Calculated properties

crystal & space group & functional & result \\
\hline
antiperovskite La3AlN & Pm-3m, cubic & HSE & calculated VBM–CBM gap 0.00 eV \\
Cu2Ga2SeSTe2 & C2 & r²SCAN & V/N 23.6 Å3/atom \\